{"formula": "tetragonal strontium titanium oxide", "sg": "I4/mcm, tetragonal", "case": "Ni replacing Ti, net magnetization 0 μB (q = 0), 1 μB (q = -1)", "xc": "DD-r²SCAN", "remark": "one charge is never the lowest (negative U); depends on the cell's size; may include a distortion of the host itself; such values missed their lab check", "emission FWHM at 0 K for electron capture in charge state 0 [eV]": 0.55}
{"formula": "carbon", "sg": "Fd-3m, cubic", "case": "substitutional Li, net magnetization 2 μB (q = +1), 3 μB (q = 0)", "xc": "DFT-r2SCAN", "remark": "the spin is unsure; such values missed their lab check", "emission FWHM at 0 K for electron capture in charge state +1 [eV]": 0.15, "emission FWHM at 0 K for hole capture in charge state 0 [eV]": 0.16}
{"formula": "4H-carborundum", "case": "S replacing C next to Ge replacing Si, C(h) and Si(h) sites, M = 1 μB (q = +1) and 0 μB (q = 0)", "xc": "DD-r²SCAN", "remark": "the pair isn't bound at some charges; such values missed their lab check", "emission FWHM at 0 K for hole capture in charge state 0 [eV]": 0.51}
{"formula": "beta-gallia", "sg": "C2/m, monoclinic", "case": "Ga monovacancy next to N replacing O, Ga site with 4 O neighbours at a mean 1.84 Å and O site with 3 Ga neighbours at a mean 1.87 Å, magnetic moment 1 μ_B at q = -1 and 0 μ_B at q = -2, metastable configuration at q = -1", "xc": "DFT-HSE06", "remark": "one charge is never the lowest (negative U); the host also self-traps holes; such values missed their lab check", "emission FWHM at 0 K for hole capture in charge state -2 [eV]": 0.49}
{"formula": "diamond cubic elemental silicon", "sg": "Fd-3m, cubic", "case": "Si self-interstitial next to substitutional Bi, total magnetic moment 0 μB for q = +1 and 1 μB for q = 0, metastable configuration at q = 0", "xc": "DD-r²SCAN", "remark": "such values missed their lab check", "emission FWHM at 0 K for electron capture in charge state +1 [eV]": 0.08, "emission FWHM at 0 K for hole capture in charge state 0 [eV]": 0.09}
{"formula": "β-Si3N4", "sg": "P63/m", "case": "vacancy of N next to interstitial H, on the N site with 3 Si neighbours at a mean 1.73 Å, net spin 0 μB at charge 0 and 1 μB at charge -1, in a metastable form at charge -1", "xc": "HISS", "remark": "one charge is never the lowest (negative U); such values missed their lab check", "emission FWHM at 0 K for hole capture in charge state -1 [eV]": 0.57}
{"formula": "CuAu-I ordered As2GaIn", "case": "Pd replacing Ga, net magnetization 1 μB (q = 0), 0 μB (q = -1)", "xc": "DD-r²SCAN", "remark": "such values missed their lab check", "emission FWHM at 0 K for hole capture in charge state -1 [eV]": 0.09}
{"formula": "zinc-blende ZnS", "sg": "F-43m", "case": "Sc on Zn's site, net spin 0 μB at charge +1 and 1 μB at charge 0", "xc": "DD-r²SCAN", "remark": "such values missed their lab check", "emission FWHM at 0 K for electron capture in charge state +1 [eV]": 0.25, "emission FWHM at 0 K for hole capture in charge state 0 [eV]": 0.26}
{"formula": "sinoite (disilicon dinitride oxide)", "case": "Sb replacing Si, total magnetic moment 1 μB for q = -2 and 0 μB for q = -3, metastable configuration at q = -3", "xc": "HISS", "remark": "one charge is never the lowest (negative U); the same atoms are lower as another defect; such values missed their lab check", "emission FWHM at 0 K for hole capture in charge state -3 [eV]": 0.58}
{"formula": "baddeleyite-type hafnium dioxide", "case": "N interstitial defect next to Ti replacing Hf, net magnetization 1 μB (q = 0), 0 μB (q = -1)", "xc": "DFT-HSE06", "remark": "one charge is never the lowest (negative U); the host also self-traps holes; such values missed their lab check", "emission FWHM at 0 K for hole capture in charge state -1 [eV]": 0.56}
{"formula": "zinc-blende indium(III) phosphide", "case": "Os replacing In, net magnetization 0 μB (q = +1), 1 μB (q = 0)", "xc": "DD-r²SCAN", "remark": "such values missed their lab check", "emission FWHM at 0 K for electron capture in charge state +1 [eV]": 0.13, "emission FWHM at 0 K for hole capture in charge state 0 [eV]": 0.13}
{"formula": "wurtzite GaN", "sg": "P63mc", "case": "O on N's site next to a vacancy of Ga, net spin 1 μB at charge -1 and 0 μB at charge -2", "xc": "DFT-r2SCAN", "remark": "such values missed their lab check", "emission FWHM at 0 K for hole capture in charge state -2 [eV]": 0.30}
{"formula": "alpha-germanium", "case": "substitutional S next to substitutional Ga, net magnetization 0 μB (q = +1), 1 μB (q = 0)", "xc": "HISS", "remark": "such values missed their lab check", "emission FWHM at 0 K for electron capture in charge state +1 [eV]": 0.05, "emission FWHM at 0 K for hole capture in charge state 0 [eV]": 0.06}
{"formula": "θ-aluminium oxide", "sg": "C2/m, monoclinic", "case": "O monovacancy, O site, CN = 3 (Al), d_avg = 1.79 Å, M = 1 μB (q = +1), 0 μB (q = 0), metastable at q = +1", "xc": "HISS", "remark": "one charge is never the lowest (negative U); such values missed their lab check", "emission FWHM at 0 K for electron capture in charge state +1 [eV]": 0.75, "emission FWHM at 0 K for hole capture in charge state 0 [eV]": 0.74}
{"formula": "boron nitride", "sg": "F-43m, cubic", "case": "Zn replacing B, net magnetization 1 μB (q = 0), 0 μB (q = -1)", "xc": "DD-r²SCAN", "remark": "such values missed their lab check", "emission FWHM at 0 K for electron capture in charge state 0 [eV]": 0.56, "emission FWHM at 0 K for hole capture in charge state -1 [eV]": 0.48}
{"formula": "hafnon (hafnium orthosilicate)", "case": "Ni replacing Hf, net magnetization 3 μB (q = +1), 2 μB (q = 0)", "xc": "DFT-HSE06", "remark": "such values missed their lab check", "emission FWHM at 0 K for electron capture in charge state +1 [eV]": 0.55}
{"formula": "InGaZnO4", "sg": "P2/m", "case": "N on O's site next to Zn on Ga's site, with its cations ordered, on the O site with 2 Ga + 2 Zn neighbours at a mean 1.99 Å, net spin 2 μB at charge 0 and 1 μB at charge -1, in a metastable form at charge -1", "xc": "DFT-r2SCAN", "remark": "one charge is never the lowest (negative U); the pair isn't bound at some charges; such values missed their lab check", "emission FWHM at 0 K for electron capture in charge state 0 [eV]": 0.41}
{"formula": "wurtzite AlN", "sg": "P63mc", "case": "Zn on Al's site next to a vacancy of Al, net spin 3 μB at charge +1 and 2 μB at charge 0", "xc": "DFT-HSE06", "remark": "the same atoms are lower as another defect; the spin is unsure; may be a broken-symmetry spin state; such values missed their lab check", "emission FWHM at 0 K for electron capture in charge state +1 [eV]": 0.49}
{"formula": "c-boron monoarsenide", "case": "H interstitial defect, total magnetic moment 1 μB for q = 0 and 0 μB for q = -1, metastable configuration at q = 0", "xc": "DFT-HSE06", "remark": "such values missed their lab check", "emission FWHM at 0 K for electron capture in charge state 0 [eV]": 0.29, "emission FWHM at 0 K for hole capture in charge state -1 [eV]": 0.13}
{"formula": "cubic yttrium(III) oxide", "sg": "Ia-3, cubic", "case": "Ni replacing Y, Y site, CN = 6 (O), d_avg = 2.28 Å, M = 1 μB (q = +2), 0 μB (q = +1), metastable at q = +2", "xc": "HISS", "remark": "the same atoms are lower as another defect; such values missed their lab check", "emission FWHM at 0 K for electron capture in charge state +2 [eV]": 0.53}
{"formula": "HfZrO4", "sg": "Pc", "case": "Sc on Hf's site next to a vacancy of O, on the O site with 2 Hf + 2 Zr neighbours at a mean 2.19 Å, net spin 1 μB at charge 0 and 0 μB at charge -1, in a metastable form at charge 0", "xc": "DD-r²SCAN", "remark": "such values missed their lab check", "emission FWHM at 0 K for electron capture in charge state 0 [eV]": 0.48}
{"formula": "cubic indium sesquioxide", "case": "Ag replacing In, 6-fold O-coordinated In site, mean distance 2.18 Å, total magnetic moment 0 μB for q = +2 and 1 μB for q = +1", "xc": "DFT-HSE06", "remark": "a lower electronic state was found; such values missed their lab check", "emission FWHM at 0 K for electron capture in charge state +2 [eV]": 0.47}
{"formula": "m-zirconium oxide", "case": "C interstitial defect, net magnetization 1 μB (q = +1), 0 μB (q = 0)", "xc": "HISS", "remark": "one charge is never the lowest (negative U); the host also self-traps holes; such values missed their lab check", "emission FWHM at 0 K for hole capture in charge state 0 [eV]": 0.67}
{"formula": "rutile germanium oxide", "case": "Hg replacing Ge, net magnetization 1 μB (q = -1), 0 μB (q = -2)", "xc": "DD-r²SCAN", "remark": "such values missed their lab check", "emission FWHM at 0 K for electron capture in charge state -1 [eV]": 0.67, "emission FWHM at 0 K for hole capture in charge state -2 [eV]": 0.59}
{"formula": "zinc-blende gallium(III) arsenide", "sg": "F-43m, cubic", "case": "H interstitial defect next to a Ga monovacancy, net magnetization 1 μB (q = -1), 0 μB (q = -2)", "xc": "DD-r²SCAN", "remark": "such values missed their lab check", "emission FWHM at 0 K for electron capture in charge state -1 [eV]": 0.12, "emission FWHM at 0 K for hole capture in charge state -2 [eV]": 0.09}
{"formula": "A-type lanthanum(III) oxide", "case": "Si replacing La, total magnetic moment 1 μB for q = 0 and 0 μB for q = -1, metastable configuration at q = -1", "xc": "DD-r²SCAN", "remark": "one charge is never the lowest (negative U); depends on the cell's size; the host also self-traps holes; such values missed their lab check", "emission FWHM at 0 K for hole capture in charge state -1 [eV]": 0.42}
{"formula": "rutile SnO2", "sg": "P42/mnm", "case": "Al on Sn's site, net spin 2 μB at charge +1 and 1 μB at charge 0", "xc": "HISS", "remark": "such values missed their lab check", "emission FWHM at 0 K for electron capture in charge state +1 [eV]": 0.54}
{"formula": "zinc-blende gallium(III) antimonide", "sg": "F-43m, cubic", "case": "Ti replacing Ga, net magnetization 1 μB (q = 0), 2 μB (q = -1)", "xc": "HISS", "remark": "such values missed their lab check", "emission FWHM at 0 K for electron capture in charge state 0 [eV]": 0.08, "emission FWHM at 0 K for hole capture in charge state -1 [eV]": 0.08}